Calculated properties

Compound	Symmetry	Theory	Result
In2Sc3P3N2	C2/m	r²SCAN	mean N–neighbor distance (6 nearest neighbors) 2.485 Å; mean P–neighbor distance (6 nearest neighbors) 2.668 Å
Ta2NbCN2	Cm	r²SCAN	mean N–neighbor distance (6 nearest neighbors) 2.239 Å; mean C–neighbor distance (6 nearest neighbors) 2.237 Å
Y10PN	P2/m	GGA-PBEsol	mean N–neighbor distance (6 nearest neighbors) 2.435 Å; mean P–neighbor distance (6 nearest neighbors) 2.639 Å
Hf2Ti4CN3	C2	r²SCAN	mean N–neighbor distance (6 nearest neighbors) 2.139 Å; mean C–neighbor distance (6 nearest neighbors) 2.144 Å
Ti6Al3C2N	Cm	r²SCAN	mean N–neighbor distance (6 nearest neighbors) 2.077 Å; mean C–neighbor distance (6 nearest neighbors) 2.097 Å